First-principles data

Q: What does HSE06 give for a Cu dopant on a Ni site (13-fold site) in Ni$_6$Ge$_2$Si (P$\bar{6}$2m) (site fraction 1/18) (remark: doubtful: it relaxed to a cell whose proportions differ from the given one's by over 8%)?
A: The density of states N(E) averaged over approximately E$_F$ ± 0.4 eV is 0.166 states/eV per atom.

Task: estimate the HSE06 result for V$_2$Te$_3$ (R$\bar{3}$) (remark: not the ground state; doubtful: the cell isn't fully relaxed).
Answer: density of states N(E) averaged over approximately E$_F$ ± 0.4 eV 0.346 states/eV per atom, spin polarization P close to the Fermi level 58.72 % and maximum local spin moment 2.533 Bohr magnetons